Simulation summary

| compound | space group | method | volume [Å³ per atom] |
|---|---|---|---|
| Hf2Zr3B10 | P6/mmm | r2SCAN | 10 |
| C1 Cl2 Zr2 | No. 164 | r2SCAN+D4 | 19 |